{"compound": "InScAsI", "space_group": "P-6m2", "method": "rev-vdW-DF2", "remark": "doubtful", "DOS within ~0.2 eV of EF [states/eV per atom]": 0.406}
{"compound": "NbSTe", "space_group": "P-6m2", "system": "keeping the ReSTe lattice", "method": "DFT-PBEsol", "DOS within ~0.2 eV of EF [states/eV per atom]": 1.127}
{"compound": "IrCo5", "space_group": "Cmmm", "system": "-1% uniaxial strain along [100]", "method": "DFT-PBEsol", "DOS within ~0.2 eV of EF [states/eV per atom]": 1.434, "degree of spin polarisation around EF [%]": -28.55, "largest atomic spin magnetic moment [μ_B]": 1.523, "strain energy Es [meV/atom]": 0.638, "uniaxial normal stress (compression negative) [GPa]": -1.879}
{"compound": "TiAlN", "space_group": "P31m", "method": "DFT-PBE", "DOS within ~0.2 eV of EF [states/eV per atom]": 0.412}
{"compound": "WPtSe4", "space_group": "P2/m", "system": "at 0.5 GPa", "method": "r2SCAN+rVV10", "DOS within ~0.2 eV of EF [states/eV per atom]": 0.515}
{"compound": "Sr2NbTiO6", "space_group": "P4/mmm", "system": "(001)-plane biaxial strain: -1.5%, cell clamped out of plane", "method": "DFT-PBEsol", "DOS within ~0.2 eV of EF [states/eV per atom]": 0.181, "strain energy Es [meV/atom]": 8.784, "average in-plane stress (σxx + σyy)/2 (tensile > 0) [GPa]": -7.649}
{"compound": "Ru3Ir", "space_group": "P-3m1", "system": "ε_biax = +2% in the (11-20) plane", "method": "DFT-PBEsol", "DOS within ~0.2 eV of EF [states/eV per atom]": 0.867, "strain energy Es [meV/atom]": 24.23, "average in-plane stress (σxx + σyy)/2 (tensile > 0) [GPa]": 14.06}
{"compound": "β-Sn-type indium(III) antimonide", "system": "ε_biax = +0.5% in the (001) plane", "method": "DFT-PBEsol", "DOS within ~0.2 eV of EF [states/eV per atom]": 0.408, "avg. Fermi velocity vF [10⁵ m/s]": 12.11, "strain energy Es [meV/atom]": 0.509, "average in-plane stress (σxx + σyy)/2 (tensile > 0) [GPa]": 0.535}
{"compound": "hcp vanadium", "method": "WC", "DOS within ~0.2 eV of EF [states/eV per atom]": 1.728}
{"compound": "ordered Ta0.25Nb0.75N", "space_group": "C2/m", "system": "at 2.5 gigapascals", "method": "SCAN", "DOS within ~0.2 eV of EF [states/eV per atom]": 0.359}
{"compound": "NbMoAl6", "space_group": "Cmmm", "method": "rSCAN", "DOS within ~0.2 eV of EF [states/eV per atom]": 0.365}
{"compound": "NaCl-type yttrium arsenide", "system": "keeping the YP lattice", "method": "DFT-r2SCAN", "DOS within ~0.2 eV of EF [states/eV per atom]": 0.088}
{"compound": "tantalum(IV) sulfide", "system": "nanosheet, under an in-plane biaxial strain of +1%", "method": "DFT-r2SCAN", "DOS within ~0.2 eV of EF [states/eV per atom]": 0.753, "strain energy Es [meV/atom]": 3.429, "mean in-plane 2D stress (positive = tensile) [N/m]": 1.640}
{"compound": "CoPd3Ge2Si2", "space_group": "Pm", "system": "at 6 GPa", "method": "rSCAN", "DOS within ~0.2 eV of EF [states/eV per atom]": 0.270}
{"compound": "CrFeB2", "space_group": "I4_1md", "system": "+1% [110] uniaxial strain", "method": "DFT-PBE", "DOS within ~0.2 eV of EF [states/eV per atom]": 0.551, "degree of spin polarisation around EF [%]": -17.38, "largest atomic spin magnetic moment [μ_B]": 1.571, "strain energy Es [meV/atom]": 1.250, "uniaxial normal stress (compression negative) [GPa]": 4.916}
{"compound": "PtAl2", "space_group": "I4/mmm", "method": "DFT-r2SCAN", "DOS within ~0.2 eV of EF [states/eV per atom]": 0.223, "avg. Fermi velocity vF [10⁵ m/s]": 9.982, "GH [GPa]": 44.07, "Young's modulus E in the Hill approximation [GPa]": 121.1, "elastic modulus C11 [GPa]": 179.0, "elastic modulus C12 [GPa]": 173.6}